Simulation summary

amorphous gallium-zinc oxide (1:5 Ga:Zn), Zn atom (bonded to 4 O; 3.78 Å from the defect) at interstitial H (charge +1; as a hydroxyl; nearest metals Zn at 2.3 Å, Zn at 2.4 Å, Zn at 2.4 Å, Ga at 2.6 Å and Zn at 3.1 Å) by r2SCAN meta-GGA (remark: not checked against measurements; a learned potential made the glass; includes a lasting rearrangement of the glass; without the cell's charged background, about 0.2 eV higher per unit of positive charge; with the core hole its sign may differ) => initial-state contribution to the Zn 1s binding energy shift from the average over Zn atoms in the defect-free film -0.18 eV, initial-state ΔBE(Zn 1s) vs. the same atom without the defect 0.02 eV
amorphous indium-zinc oxide (1:5 In:Zn), Zn atom (neighbours O at 1.87, 1.92, 1.99 and 2.43 Å; nearest metal Zn at 2.60 Å; 2.4 Å from the defect) at interstitial H (charge +1; as a hydroxyl; nearest metals Zn at 2.4 Å, Zn at 2.4 Å, Zn at 2.5 Å, In at 2.7 Å and Zn at 2.7 Å) by r2SCAN meta-GGA (remark: not checked against measurements; a learned potential made the glass; without the cell's charged background, about 0.2 eV higher per unit of positive charge; with the core hole its sign may differ) => initial-state contribution to the Zn 1s binding energy shift from the average over Zn atoms in the defect-free film 0.45 eV, initial-state ΔBE(Zn 1s) vs. the same atom without the defect 0.85 eV
amorphous Ga-Zn oxide (Ga:Zn = 1:1), Zn atom (bonded to 4 O; to 5 O without the defect; 3.97 Å from the defect) at interstitial H (charge -1; as H on metal; nearest metals Ga at 1.6 Å, Zn at 1.7 Å, Zn at 2.7 Å, Ga at 2.7 Å and Ga at 3.2 Å) by r2SCAN meta-GGA (remark: not checked against measurements; a learned potential made the glass; usually not the lowest form at this charge; includes a lasting rearrangement of the glass; without the cell's charged background, about 0.2 eV higher per unit of positive charge; with the core hole its sign may differ) => initial-state contribution to the Zn 1s binding energy shift from the average over Zn atoms in the defect-free film 0.29 eV, initial-state ΔBE(Zn 1s) vs. the same atom without the defect 0.06 eV
amorphous In-Ga-Zn-O (In:Ga:Zn = 2:1:3), Zn atom (bonded to 4 O; 3.64 Å from the defect) at an O vacancy (charge +2; the missing O was bonded to 2 In and 1 Zn; nearest metals Zn at 2.3 Å, In at 2.3 Å, In at 2.8 Å, In at 3.1 Å and In at 3.2 Å) by r2SCAN meta-GGA (remark: not checked against measurements; a learned potential made the glass; without the cell's charged background, about 0.2 eV higher per unit of positive charge; with the core hole its sign may differ) => initial-state contribution to the Zn 1s binding energy shift from the average over Zn atoms in the defect-free film 0.24 eV, initial-state ΔBE(Zn 1s) vs. the same atom without the defect -0.01 eV
low-density amorphous structure of InGaZnO4 at 5.24 grams per cubic centimetre, Zn atom (with a share of the trapped electrons; neighbours O at 1.95, 2.00 and 2.27 Å; nearest metal Ga at 2.35 Å; 2.57 Å from the defect) at interstitial H (charge -1; as a hydroxyl; nearest metals Zn at 2.6 Å, In at 2.7 Å, Ga at 3.4 Å, Ga at 3.5 Å and Zn at 3.6 Å) by r2SCAN meta-GGA (remark: not checked against measurements; a learned potential made the glass; metals trap two of the electrons, and in HSE06 such forms are almost never as stable as charge +1; includes a lasting rearrangement of the glass; without the cell's charged background, about 0.2 eV higher per unit of positive charge; with the core hole its sign may differ) => initial-state contribution to the Zn 1s binding energy shift from the average over Zn atoms in the defect-free film 0.96 eV, initial-state ΔBE(Zn 1s) vs. the same atom without the defect 0.91 eV
amorphous In-Ga-Zn-O (In:Ga:Zn = 3:2:1), Zn atom (bonded to 3 O and 1 H; to 4 O without the defect; 1.66 Å from the defect) at an O vacancy holding two H (charge 0; as two H on metals; the missing O was bonded to 2 In, 1 Ga and 1 Zn; nearest metals Zn at 1.7 Å, Ga at 2.0 Å, In at 2.8 Å, In at 2.8 Å and In at 3.2 Å) by r2SCAN meta-GGA (remark: not checked against measurements; a learned potential made the glass; includes a lasting rearrangement of the glass; with the core hole its sign may differ) => initial-state contribution to the Zn 1s binding energy shift from the average over Zn atoms in the defect-free film 0.87 eV, initial-state ΔBE(Zn 1s) vs. the same atom without the defect 0.73 eV
amorphous indium-zinc oxide (1:1 In:Zn), Zn atom (bonded to 3 O; to 4 O without the defect; 1.95 Å from the defect) at an O vacancy (charge 0; the missing O was bonded to 1 In and 3 Zn; nearest metals In at 1.5 Å, Zn at 1.9 Å, Zn at 2.2 Å, Zn at 2.9 Å and Zn at 3.3 Å) by r2SCAN meta-GGA (remark: not checked against measurements; a learned potential made the glass; with the core hole its sign may differ) => initial-state contribution to the Zn 1s binding energy shift from the average over Zn atoms in the defect-free film 0.74 eV, initial-state ΔBE(Zn 1s) vs. the same atom without the defect 0.72 eV
amorphous In-Ga-Zn oxide (In:Ga:Zn = 1:1:2), Zn atom (bonded to 4 O; 2.56 Å from the defect) at interstitial H (charge -1; as a hydroxyl; nearest metals Zn at 2.5 Å, Zn at 2.6 Å, Zn at 2.6 Å, Zn at 2.6 Å and In at 2.7 Å) by r2SCAN meta-GGA (remark: not checked against measurements; a learned potential made the glass; it may ionize in a larger cell; metals trap two of the electrons, and in HSE06 such forms are almost never as stable as charge +1; includes a lasting rearrangement of the glass; without the cell's charged background, about 0.2 eV higher per unit of positive charge; with the core hole its sign may differ) => initial-state contribution to the Zn 1s binding energy shift from the average over Zn atoms in the defect-free film 0.16 eV, initial-state ΔBE(Zn 1s) vs. the same atom without the defect 0.16 eV
amorphous In-Ga-Zn oxide (In:Ga:Zn = 10:1:1), Zn atom (bonded to 4 O; to 5 O without the defect; 2.50 Å from the defect) at an O vacancy with one H 2.5 Å away (charge -1; as H on metal; the missing O was bonded to 2 In and 1 Ga; the metals nearest to the vacant site are In at 1.4 Å, Ga at 1.6 Å, In at 2.2 Å, In at 3.2 Å and In at 3.5 Å) by r2SCAN meta-GGA (remark: not checked against measurements; a learned potential made the glass; metals trap two of the electrons, and in HSE06 such forms are almost never as stable as charge +1; without the cell's charged background, about 0.2 eV higher per unit of positive charge; with the core hole its sign may differ) => initial-state contribution to the Zn 1s binding energy shift from the average over Zn atoms in the defect-free film 0.45 eV, initial-state ΔBE(Zn 1s) vs. the same atom without the defect 0.32 eV
amorphous Ga-Zn oxide (Ga:Zn = 2:1), Zn atom (bonded to 4 O; 3.34 Å from the defect) at interstitial H (charge +1; as a hydroxyl; nearest metals Ga at 2.2 Å, Ga at 2.4 Å, Ga at 2.6 Å, Ga at 3.1 Å and Zn at 3.3 Å) by r2SCAN meta-GGA (remark: not checked against measurements; a learned potential made the glass; without the cell's charged background, about 0.2 eV higher per unit of positive charge; with the core hole its sign may differ) => initial-state contribution to the Zn 1s binding energy shift from the average over Zn atoms in the defect-free film -0.48 eV, initial-state ΔBE(Zn 1s) vs. the same atom without the defect 0.15 eV
amorphous In-Ga-Zn-O (In:Ga:Zn = 4:2:3), Zn atom (bonded to 3 O; to 4 O without the defect; 1.73 Å from the defect) at an O vacancy with one H 2.2 Å away (charge -1; as H on metal; the missing O was bonded to 2 In and 2 Ga; the metals nearest to the vacant site are In at 1.5 Å, Zn at 1.7 Å, In at 2.3 Å, Ga at 2.8 Å and Ga at 3.7 Å) by r2SCAN meta-GGA (remark: not checked against measurements; a learned potential made the glass; metals trap two of the electrons, and in HSE06 such forms are almost never as stable as charge +1; without the cell's charged background, about 0.2 eV higher per unit of positive charge; with the core hole its sign may differ) => initial-state contribution to the Zn 1s binding energy shift from the average over Zn atoms in the defect-free film 0.86 eV, initial-state ΔBE(Zn 1s) vs. the same atom without the defect 1.04 eV
amorphous In-Ga-Zn oxide (In:Ga:Zn = 1:3:6), Zn atom (bonded to 4 O; 3.37 Å from the defect) at an O vacancy (charge 0; the missing O was bonded to 1 Ga and 2 Zn; nearest metals Zn at 1.3 Å, Ga at 1.6 Å, Ga at 2.8 Å, Zn at 2.9 Å and Zn at 3.4 Å) by r2SCAN meta-GGA (remark: not checked against measurements; a learned potential made the glass; with the core hole its sign may differ) => initial-state contribution to the Zn 1s binding energy shift from the average over Zn atoms in the defect-free film -0.02 eV, initial-state ΔBE(Zn 1s) vs. the same atom without the defect 0.22 eV